When a Zn atom (neighbours O at 1.95, 2.04, 2.10 and 2.28 Å; nearest metal Zn at 2.78 Å; 1.68 Å from the defect) at an O vacancy (charge +1; the missing O was bonded to 1 Ga and 3 Zn; nearest metals Zn at 1.7 Å, Zn at 1.7 Å, Zn at 2.5 Å, Ga at 2.8 Å and Zn at 3.1 Å) in a-InGaZnO (In:Ga:Zn = 1:3:6) is calculated with LAK on r2SCAN geometries (remark: a learned potential made the glass; this form is never the stable one in HSE06), the local s spin magnetization inside the PAW sphere is 0.046 electrons, the p-orbital spin population in the atom's PAW sphere is 0.041 electrons and the spin-up minus spin-down d occupation in the atom's PAW sphere is 0.009 electrons. We ran r2SCAN-D4//ωB97X-D3(BJ) on the gas-phase dissociative electron attachment e⁻ + GaH2 → GaH⁻ + H (remark: not checked against measurements) and found that its E_th (thermochemical, 0 K) is 1.54 eV. We ran r2SCAN+rVV10 on RuO4 precursor or reactant on an unpassivated monoclinic HfO2(-111) surface (coverage 0.76 per nm², intact) (remark: not checked against measurements; the gap nearly closes, so it's sensitive to the cell and method) and found that its energy of adsorption, negative when adsorption is favorable is -1.41 eV. We ran r2SCAN+rVV10 on one CO molecule on free-standing monolayer h-BN with a triangular nine-atom hole (six B and three N) whose 9 rim atoms each carry one H and found that its ΔZPVE at the translocation transition state (free gas as reference) is 0.023 eV. We ran r2SCAN+rVV10 on H2S adsorbed on fluorinated bixbyite Y2O3(111), with 3.1 bridging F per nm² (coverage 0.52 per nm², intact) (remark: at best metastable, as a reacted form is lower in r2SCAN+rVV10) and found that its deformation energy of the substrate is 0.06 eV, its ΔE_def of the adsorbate is 0.01 eV, its adsorbate-slab interaction energy, excluding deformation energies is -0.76 eV, its E_c^nl contribution to E_ads is -0.14 eV, its zero-point vibrational energy difference upon adsorption is 0.06 eV and its highest-frequency harmonic mode of the adsorbate is 2518 cm^-1. We ran ωB97X-D3(BJ) on the reactant complex of the gas-phase ligand exchange Ir(EtCp)(chd) + AlCl3 → Ir(chd)Cl + Al(EtCp)Cl2 (singlet; chd: 1,3-cyclohexadiene) and found that its Ir-C internuclear distance for the bond broken in going from reactants to products is 2.21 Å, its Mayer bond order of the reaction's scissile Ir–C bond is 1.90, its Al-Cl internuclear distance for the bond broken in going from reactants to products is 2.10 Å, its Mayer bond order of the reaction's scissile Al–Cl bond is 1.16, its Ir–Cl distance (bond formed in the reaction) is 5.09 Å and its iridium-chlorine bond order from Mayer analysis for the bond that the reaction forms is 0.00. We ran transition-state theory on optB88-vdW//r2SCAN+rVV10 on the reaction Hf(NMe2)4 → Hf(NMe2)3* + NMe2* (Hf(NMe2)4 = tetrakis(dimethylamido)hafnium) at a full inhibitor layer of butanal (bound by butanal → C4H7O* + ½ H2; 3.8 per nm²) on clean (0001) surface of ruthenium (1.57 nm² cell, gas at 10 Pa) (remark: not checked against measurements; the inhibitors move aside, over an unknown barrier; the product can fall back, so it assumes a further step that takes 1 s; with estimated vibrations) and found that its log10 of net reaction events per site per second at 150 °C, disregarding competing reactions is -30.1, its log10 of net reaction events per site per second at 250 °C, disregarding competing reactions is -28.2 and its log10 of net reaction events per site per second at 350 °C, disregarding competing reactions is -26.8. We ran RPBE on SiH2 on the bare RuAl(110) surface (coverage 1.00 per nm², reacted: split into SiH (on Ru) and H (on Ru), 1 Si-H bond opened) (remark: the same calculation in r2SCAN+rVV10 missed its lab check; other products may be lower) and found that its adsorption energy with surface reaction, referenced to the gas-phase molecule (exothermic negative) is -4.23 eV. When Pd substituting for Cu at the (111) coherent twin boundary in cubic Cu [Fm-3m, no. 225] is calculated with RPBE on r2SCAN geometries (remark: not checked against measurements), the segregation energy at the site closest to the fault plane (negative = bound) is 0.004 eV and the E_seg at the most stable site near the fault, negative for binding is 0.000 eV. When a surface Ge atom (bonded to H and 3 Ge; level with the surface's top heavy atom; one of 9 alike) of Ge(111), with one H on each top Ge atom is calculated with r2SCAN ΔSCF on r2SCAN+rVV10 geometries (remark: a 3p hole stands in for the 3d one), the Ge 3d5/2 binding energy (referenced to the vacuum level, calibrated to one measured line) is 33.93 eV, the XPS chemical shift of Ge 3d5/2 from the substrate component is 0.17 eV, the initial-state contribution to the substrate-referenced germanium 3d5/2 binding-energy shift is -0.03 eV and the final-state contribution to the Ge 3d5/2 core-level shift relative to the substrate peak is 0.20 eV. We ran ωB97M-V//ωB97X-D3(BJ) on the process HSCH2CH2SH(g) + e⁻ → HSCHCH2SH⁺(g, rearranged) + H(g) + 2e⁻ (parent molecule: 1,2-ethanedithiol) (remark: not checked against measurements) and found that its E_th (thermochemical, 0 K) is 10.80 eV. We ran HSE06 (partly with r2SCAN force constants) + T-matrix and Boltzmann transport on a germanium atom occupying a gallium lattice site in rhombohedral ZnInGaO4 [R3m, no. 160] (ordered model, charge +1, no free-carrier scattering, 1e20 defects/cm³, averaged over directions) (remark: the same calculation in r2SCAN missed its lab check on dopants that give free carriers; the defect's scattering is probably a little low; the real, disordered material conducts heat much less well) and found that its lattice thermal conductivity at 300 K with a boundary scattering length of 20 nm is 5.76 W/m-K, its lattice thermal conductivity at 300 K with a boundary scattering length of 100 nm is 10.5 W/m-K and its lattice thermal conductivity at 300 K with a boundary scattering length of 1000 nm is 17.8 W/m-K.